DFT results

r2SCAN+rVV10 predicts that monoclinic FePt₃Sb₃As₃Te₂ (P2₁) has a mass density of 10.15 g cm⁻³, an E_hull (compound itself excluded from the hull) of 52 meV/atom and a cohesive energy of 4.19 eV per atom.

DFT (r2SCAN) predicts that orthorhombic KGdOF₂ (Pnma) has a mass density of 4.84 g cm⁻³, an E_hull (compound itself excluded from the hull) of 169 meV/atom and a cohesive energy of 5.36 eV per atom.

DFT (r2SCAN) gives trigonal In₂Ti₄N₃ (P3̄m1) a mass density of 6.53 g cm⁻³, an E_hull (compound itself excluded from the hull) of 55 meV/atom, a cohesive energy of 5.56 eV per atom and a N(E_F) of 0.45 per eV per atom.

DFT (r2SCAN) gives rhombohedral KPd₄As₂ (R3̄m) a mass density of 7.27 g cm⁻³, an E_hull (compound itself excluded from the hull) of 36 meV/atom, a cohesive energy of 3.70 eV per atom and a N(E_F) of 0.56 per eV per atom.

DFT (r2SCAN) gives Si (C2/m) a mass density of 2.32 g cm⁻³, an E_hull (compound itself excluded from the hull) of 89 meV/atom and a cohesive energy of 4.58 eV per atom. Measurements on Si (Fd-3m) find a cohesive energy of 446 kJ/mol (0 K). Measurements on Si (diamond, Fd-3m) find a density of 2.32 g/cm³ (295 K).

DFT (r2SCAN) predicts that rhombohedral Ac₄Be₃O₉ (R3) has a mass density of 7.97 g cm⁻³, an E_hull (compound itself excluded from the hull) of 35 meV/atom and a cohesive energy of 6.52 eV per atom.

r2SCAN+rVV10 predicts that cubic Li₁₀RhIrPd₈In₁₂ (F4̄3m) has a mass density of 8.17 g cm⁻³, an E_hull (compound itself excluded from the hull) of 26 meV/atom, a cohesive energy of 3.54 eV per atom and a N(E_F) of 0.34 per eV per atom.

DFT (LDA) predicts that Cu2Te (C2/m) has a mass density of 8.03 g cm⁻³, an E_hull (compound itself excluded from the hull) of 9 meV/atom and a N(E_F) of 0.23 per eV per atom. Measurements on Cu2Te (hexagonal, P6/mmm) find a density of 7.27 g/cm³.

DFT (r2SCAN) gives monoclinic V₆CN (P2₁/c) a mass density of 5.90 g cm⁻³, a cohesive energy of 5.55 eV per atom and a N(E_F) of 0.665 per eV per atom.

r2SCAN+rVV10 predicts that tetragonal GeS₂ (P4₂/nmc) has a mass density of 3.42 g cm⁻³, an E_hull (compound itself excluded from the hull) of 26 meV/atom and a cohesive energy of 3.76 eV per atom. Experimentally, GeS2 (phase not stated) has a density of 2.942 g/cm³ and a cohesive energy of 3.63 eV per atom (heats of formation).

DFT (r2SCAN) predicts that orthorhombic Nb₃WB₄ (Amm2) has a mass density of 9.46 g cm⁻³, an E_hull (compound itself excluded from the hull) of -6 meV/atom, a cohesive energy of 7.23 eV per atom and a N(E_F) of 0.29 per eV per atom.

DFT (r2SCAN) gives thortveitite-type In₂Si₂O₇ a mass density of 5.01 g cm⁻³, an E_hull (compound itself excluded from the hull) of -22 meV/atom and a cohesive energy of 5.58 eV per atom. Experiment gives it a density of 5112 kg/m³.

r2SCAN+U predicts that monoclinic MgVSi₂O₆ (P2₁/c) has a mass density of 3.53 g cm⁻³ and an E_hull (compound itself excluded from the hull) of 14 meV/atom.

DFT (r2SCAN) gives tetragonal Sn₂GeO₆ (P4₂/mnm) a mass density of 6.74 g cm⁻³, an E_hull (compound itself excluded from the hull) of 28 meV/atom and a cohesive energy of 4.87 eV per atom.

r2SCAN+rVV10 predicts that tetragonal CsKAgNbS₄ (I4̄) has a mass density of 3.55 g cm⁻³, an E_hull (compound itself excluded from the hull) of 55 meV/atom and a cohesive energy of 4.12 eV per atom.

DFT (r2SCAN) predicts that tetragonal LaSc₁₂Zr₃N₁₆ (I4/mmm) has a mass density of 5.10 g cm⁻³, an E_hull (compound itself excluded from the hull) of 64 meV/atom, a cohesive energy of 6.63 eV per atom and a N(E_F) of 0.13 per eV per atom.

r2SCAN+rVV10 predicts that tetragonal BeP₂ (I4₁/amd) has a mass density of 2.52 g cm⁻³, an E_hull (compound itself excluded from the hull) of 61 meV/atom and a cohesive energy of 4.00 eV per atom. Measurements on BeP2 (phase not stated) find a density of 2.49 g/cm³.

DFT (r2SCAN) predicts that monoclinic Sr₆Ga₂O₈(NH₂)F (C2) has a mass density of 5.06 g cm⁻³, an E_hull (compound itself excluded from the hull) of 44 meV/atom and a cohesive energy of 4.95 eV per atom.

DFT (r2SCAN) gives hexagonal Ta₂W₉N₁₈ (P6̄2m) a mass density of 12.19 g cm⁻³, an E_hull (compound itself excluded from the hull) of 20 meV/atom, a cohesive energy of 6.64 eV per atom and a N(E_F) of 0.17 per eV per atom.

DFT (r2SCAN) predicts that hexagonal Mo₄N₅ (P6₃mc) has a mass density of 8.52 g cm⁻³, an E_hull (compound itself excluded from the hull) of 146 meV/atom, a cohesive energy of 5.60 eV per atom and a N(E_F) of 0.39 per eV per atom.

DFT (r2SCAN) gives triclinic Pd₄PbP₈ (P1̄) a mass density of 5.99 g cm⁻³, an E_hull (compound itself excluded from the hull) of 68 meV/atom and a cohesive energy of 3.96 eV per atom.

r2SCAN+rVV10 predicts that LaBN2 (R-3c) has a mass density of 5.72 g cm⁻³, an E_hull (compound itself excluded from the hull) of 19 meV/atom and a cohesive energy of 6.63 eV per atom.

r2SCAN+rVV10 gives tetragonal Al₄Sb₃As (I4̄2m) a mass density of 4.15 g cm⁻³, an E_hull (compound itself excluded from the hull) of 16 meV/atom and a cohesive energy of 3.62 eV per atom.

DFT (r2SCAN) gives cubic Mo₂ReAl (Fm3̄m) a mass density of 11.19 g cm⁻³, an E_hull (compound itself excluded from the hull) of 220 meV/atom, a cohesive energy of 5.59 eV per atom and a N(E_F) of 0.74 per eV per atom.